First-principles data

RbOsNbO6 (Cm) by r2SCAN shifted to the HSE06 gap => direct absorption at 589 nm 14 per μm
Fr2Cu2F7 (francium copper fluoride) (C2/m) by r2SCAN shifted to the HSE06 gap => direct absorption at 589 nm 5.8 per μm
CaV4O6 (calcium vanadium oxide) (P21/m) by r2SCAN+U shifted to the HSE06 gap => direct absorption at 589 nm 5.5 per μm
CuUF6 (copper uranium fluoride) (P-1) by r2SCAN+U shifted to the HSE06 gap => direct absorption at 589 nm 20 per μm
AgI2 (P-1) by r2SCAN+rVV10 shifted to the HSE06 gap => direct absorption at 589 nm 39 per μm
ordered PtSe0.5S1.5 (C2/m) by r2SCAN+rVV10 shifted to the HSE06 gap => direct absorption at 589 nm 7.1 per μm
Rb3Rh2O4 (rubidium rhodium oxide) (Cmcm) by r2SCAN shifted to the HSE06 gap => direct absorption at 589 nm 31 per μm
Rb2AuI5 (rubidium gold iodide) (I4mm) by r2SCAN+rVV10 shifted to the HSE06 gap => direct absorption at 589 nm 38 per μm
Ge2TeS (P21/m) by r2SCAN shifted to the HSE06 gap => direct absorption at 589 nm 58 per μm, efficiency of an ideal solar cell 0.5 μm thick by direct absorption 21.2 %
SnBSe3 (P1) by r2SCAN+rVV10 shifted to the HSE06 gap => direct absorption at 589 nm 24 per μm
CaLaTi2O6 (calcium lanthanum titanium oxide) (Pc) by r2SCAN+U shifted to the HSE06 gap => direct absorption at 589 nm 7.1 per μm
Ca3VN3 (Cmcm) by r2SCAN shifted to the HSE06 gap => direct absorption at 589 nm 37 per μm